Calculated properties

Within hybrid DFT (HSE06), In on Ge's site in Ge4SeS3 (P-1) (an ordered alloy, on the 2i site with 3 S neighbours at a mean 2.44 Å) (remark: a charge may not be stable; not checked against measurements) is found to have a no-phonon line energy for electron trapping by the defect in charge state 0 of 1.01 eV, a Franck-Condon shift dFC for capture of an electron by a center of charge 0 of 0.29 eV, an average phonon energy for electron capture in charge state 0 of 27 meV, a lower-bound estimate of the Huang–Rhys parameter S for electron trapping in charge state 0 of 10.7, a classical barrier for electron capture by multiphonon emission at a center of charge 0 of 0.43 eV and a PL peak position for radiative electron capture by the 0 charge state of 0.71 eV.
A Bi substitutional on Al in ordered Ga0.75Al0.25P (P-43m) (an ordered alloy) was studied in r²SCAN with HSE06 band edges, where its 0–0 transition energy for hole capture starting from charge state 0 equals 1.20 eV, its lattice reorganization energy λ (h⁺ capture, initial q = 0) equals 0.12 eV and its PL FWHM (300 K, hole capture, initial charge 0) equals 0.19 eV.
Ruᵢ in rutile GeO₂ (P4₂/mnm) was studied in DD-RSH-CAM (remark: a lower state may be missing; this method missed its lab check on levels), where its 0–0 transition energy for hole capture starting from charge state +2 equals 2.60 eV, its lattice reorganization energy λ (h⁺ capture, initial q = +2) equals 1.22 eV, its mean phonon energy ħω for hole capture at q = +2 equals 70 meV, its S (Huang–Rhys, lower bound) for h⁺ capture at q = +2 equals 17.3, its classical activation energy for non-radiative capture of a hole by the defect with charge +2 equals 0.39 eV and its luminescence band maximum for radiative capture of a hole by the defect with charge +2 equals 1.38 eV.
Within r²SCAN with HSE06 band edges, a substitutional vanadium impurity at the Ba site in tetragonal BaTiO₃ (remark: the perfect host is probably unstable at 0 K; this method missed its lab check on levels) is found to have a 0–0 transition energy for hole capture starting from charge state +1 of 1.80 eV, a lattice reorganization energy λ (h⁺ capture, initial q = +1) of 0.92 eV, a mean phonon energy ħω for hole capture at q = +1 of 64 meV, a S (Huang–Rhys, lower bound) for h⁺ capture at q = +1 of 14.3, a classical activation energy for non-radiative capture of a hole by the defect with charge +1 of 0.22 eV and a PL FWHM (300 K, hole capture, initial charge +1) of 0.62 eV.